When a C atom (in CH3; bonded to 3 H, and to 3 Ru of the surface) of reacted Pt(MeCp)Me3 (split into C2H6Pt (on Ru), C6H7 (on Ru) and CH3 (on Ru)) on bare Ru(0001) surface (areal coverage of 0.99 per square nanometer) is calculated with r²SCAN on r²SCAN+rVV10 geometries (remark: other products may be lower), the Bader charge of C (ground state) is -0.47 e, the Bader charge of C (with the core hole, counting its charge) is -1.19 e and the adsorbate's gain of Bader electrons with the core hole (which overstates the charge transfer) is 0.77.
We ran r²SCAN on r²SCAN+rVV10 geometries on a C atom (in a molecule with no bond to the surface; bonded to O and Ru; one of 2 alike) of intact adsorbed RuCpEt(CO)2 on amorphous SiO2 surface at a coverage of 4.1 OH per nm² (areal coverage of 0.69 per square nanometer) (remark: one small patch, and a learned potential made the glass; the surface is metastable, as it has a lower form) and found that its Bader charge of C (ground state) is 0.98 e, its Bader charge of C (with the core hole, counting its charge) is 0.38 e, its adsorbate's gain of Bader electrons with the core hole (which overstates the charge transfer) is 0.05 and its range of the initial-state C 1s shifts over the like atoms (highest less lowest) is 0.22 eV.
We ran r²SCAN on r²SCAN+rVV10 geometries on a C atom (bonded to 2 H, O and C) of intact adsorbed SiMe3(OEt) on bare Mo(110) (coverage 0.89 per nm²) and found that its Bader charge of C (ground state) is 0.44 e, its Bader charge of C (with the core hole, counting its charge) is -0.61 e and its adsorbate's gain of Bader electrons with the core hole (which overstates the charge transfer) is 0.45.